Computed values

LaBi$_2$Cu$_2$O$_4$S$_2$ in I4/mmm by r²SCAN+rVV10 → shear modulus 35.7 GPa, Young's modulus 92.8 GPa, Poisson ratio 0.30, density 7.41 g/cm³, hydrostatic bulk modulus 73.8 GPa, universal anisotropy index 0.65
Sr$_2$Rh$_2$Sb in C2/c by DFT (r2SCAN) → interband ε2 (0.5 eV) 39, interband ε2 (0.75 eV) 33, interband ε2 (1 eV) 29, interband ε2 (1.25 eV) 25, interband ε2 (1.5 eV) 21, interband ε2 (2 eV) 15
Rb2SrCaCl6 in P21/c by r²SCAN+rVV10 shifted to the HSE06 gap → onset of direct absorption at 1 per μm 6.92 eV, calculated onset above band gap 0.03 eV, onset of direct absorption at 10 per μm 7.56 eV, direct absorption at 589 nm 0.00 per μm, efficiency of an ideal solar cell 0.5 μm thick by direct absorption 0.0 %
BaNi$_2$Sb$_2$ in C2/m by DFT (r2SCAN) → reflectance (450 nm) 31 %, reflectance (550 nm) 33 %, reflectance (633 nm) 47 %, reflectance (650 nm) 50 %
Mg$_2$Pd$_3$Au$_3$ in Pmmm by DFT (r2SCAN) → states at the Fermi level per eV per atom of its element (Pd 4d) 0.19, states at the Fermi level per eV per atom of its element (Au 5d) 0.035
Ti$_4$MoIn$_3$ in P4/mmm by DFT (r2SCAN) → field gradient Vzz (Mo) 12.6 ×10²¹ V/m², field gradient's asymmetry (Mo) 0.00, quadrupole coupling size (Mo) 6.73 MHz, highest NQR line (Mo) 2.02 MHz
Zr$_2$Au$_6$Al in C2/m by DFT (r2SCAN) → field gradient Vzz (Zr) -3.73 ×10²¹ V/m², field gradient's asymmetry (Zr) 0.86, quadrupole coupling size (Zr) 15.9 MHz, highest NQR line (Zr) 4.30 MHz, field gradient Vzz (Al) -0.75 ×10²¹ V/m², field gradient's asymmetry (Al) 0.36
Sr$_3$GaP$_3$ in Cmce by r²SCAN+rVV10 → electron mass (along c) 0.45 m_e, electron mass (along b) 0.58 m_e, electron mass (along a) 0.70 m_e
Y5AuAl4 in P4/mmm by DFT (r2SCAN) → nearest neighbours (Y–Au) 3.10 Å, nearest neighbours (Y–Al) 3.11 Å
Pb$_7$Br$_2$F$_{12}$ in P$\bar{6}$ by r²SCAN shifted to the HSE06 gap → refractive index at long wavelengths 1.97, electronic permittivity 3.89, refractive index at 589 nm 2.02, birefringence at long wavelengths 0.035, birefringence at 589 nm 0.040, Abbe number 29
BaCaRhGa in R3m by r²SCAN+rVV10 → interband ε2 (0.5 eV) 95, interband ε2 (0.75 eV) 45, interband ε2 (1 eV) 21, interband ε2 (1.25 eV) 14, interband ε2 (1.5 eV) 16, interband ε2 (2 eV) 9.4
Hf$_6$Os$_7$Al$_{16}$ in Fm$\bar{3}$m by DFT (r2SCAN) → mean Bader basin volume (Hf) 16.1 Å³, mean Bader basin volume (Os) 36.4 Å³, mean Bader basin volume (Al) 6.8 Å³
Sc3SiTe2 in C2/m by DFT (r2SCAN) → electrons per atom (filled shells, Sc 3d) 1.8, band centre from the Fermi level (filled shells, Sc 3d) -2.63 eV, electrons per atom (filled shells, Si 3p) 3.5, band centre from the Fermi level (filled shells, Si 3p) -2.16 eV, electrons per atom (filled shells, Te 5s) 1.7, band centre from the Fermi level (filled shells, Te 5s) -12.38 eV
MoTe2Se2Br in P-1 by r²SCAN+rVV10 → formation energy -0.42 eV/atom
CaAl$_{12}$ in I4/mmm by DFT (r2SCAN) → interband ε2 (3 eV) 8.5, interband ε2 (5 eV) 2.3
CaTi2Pd9 in P4/mmm by DFT (r2SCAN) → nearest neighbours (Ti–Pd) 2.67 Å, nearest neighbours (Pd–Pd) 2.73 Å, nearest neighbours (Ca–Pd) 2.79 Å